crystal & symmetry & case & functional & result \\
\hline
WVS3Se & P3m1 & neutral Se interstitial, 36-atom cell & vdW-DF-cx & mean density of states in a window of roughly ±0.4 eV centred on E$_{F}$ 0.383 states/eV per atom; spin polarization around the Fermi energy -9.09 %; total magnetic moment per cell 3.603 Bohr magnetons; largest single-site spin moment (m$_{max}$) 0.524 Bohr magnetons \\
tetragonal Ga$_{4}$Ni$_{3}$RuY$_{2}$ & P-4m2 & - & r2SCAN meta-GGA & mean density of states in a window of roughly ±0.4 eV centred on E$_{F}$ 0.548 states/eV per atom \\
orthorhombic Co$_{12}$TaTiW$_{2}$ & Amm2 & neutral Co vacancy (VCo) (site 2 of 6), 32-atom supercell & DFT (PBEsol) & mean density of states in a window of roughly ±0.4 eV centred on E$_{F}$ 1.011 states/eV per atom \\
rhombohedral Al$_{3}$Pd$_{4}$Y & R-3m & - & r2SCAN meta-GGA & mean density of states in a window of roughly ±0.4 eV centred on E$_{F}$ 0.384 states/eV per atom \\